DFT results

r²SCAN run on chalcopyrite magnesium silicon nitride, -1.2% biaxial strain in the (001) plane finished: mean atomic volume = 10 Å³/atom